First-principles data

Compound	Space group	Theory	Result
IrAuIn4	P4/mmm, No. 123	r2SCAN meta-GGA	incompressibility 96 GPa
NaAg2YBr6	R3	r2SCAN+rVV10 shifted to the HSE06 gap	index of refraction at 589 nm for light polarized perpendicular to the c-axis 1.99; c-axis refractive index at 589 nm 2.00
Li7AsN4	P42/nmc, No. 137	r2SCAN shifted to the HSE06 gap	refractive index extrapolated to infinite wavelength 2.03; high-frequency relative permittivity 4.11; refractive index n (λ = 589 nm) 2.08; long-wavelength Δn 0.026; birefringence at 589 nm 0.030; Abbe number 28
V12O29	P-1	r2SCAN+U	a-axis hole effective mass 0.63 m_e
KMgScS3	P21/m, No. 11	r2SCAN+rVV10	electron effective mass along [010] 0.48 m_e; electron effective mass me* along the a direction 1.3 m_e; effective mass of electrons along the ab-plane normal 16 m_e
Hf2Ta3Ru	P63/mmc, No. 194	r2SCAN meta-GGA	lightness (L*) 83; a* -1; colour coordinate b* 9; metric chroma C*ab 9
C10H12Cl2CuO6	C2/c	r2SCAN+rVV10	copper electric field gradient (Vzz) -20.4 ×10²¹ V/m²; copper electric field gradient (EFG) asymmetry parameter 0.20; Cu quadrupolar coupling magnitude 109 MHz; highest pure quadrupole resonance frequency of copper 54.7 MHz; chlorine electric field gradient (Vzz) 36.7 ×10²¹ V/m²; chlorine electric field gradient (EFG) asymmetry parameter 0.12
HfFeAl	P-62m	r2SCAN meta-GGA	saturation magnetisation μ_0M_s 0.070 T; spin polarization of the density of states at the Fermi level -5 %
Co4GaS8	F-43m	r2SCAN meta-GGA	lightness (L*) 70; a* -2; colour coordinate b* 4; metric chroma C*ab 4
Rb2CaHg2Se4	C2/m, No. 12	r2SCAN+rVV10	mean Bader basin volume V_Bader of Rb 28.5 Å3; mean Bader basin volume V_Bader of Ca 14.0 Å3; mean Bader basin volume V_Bader of Hg 24.7 Å3; mean Bader basin volume V_Bader of Se 36.7 Å3
CaMgGa3	Cmcm	r2SCAN meta-GGA	interband contribution to ε2 at 0.5 eV 44; interband contribution to ε2 at 0.75 eV 26; interband contribution to ε2 at 1 eV 18; interband contribution to ε2 at 1.25 eV 12; interband contribution to ε2 at 1.5 eV 11; interband contribution to ε2 at 2 eV 19
Ca2YPaSb4	P2/m, No. 10	r2SCAN+rVV10 shifted to the HSE06 gap	refractive index at 589 nm nearly normal to the bc plane 3.26; b-axis refractive index at 589 nm 3.53; n(589 nm) at 7° from c 3.37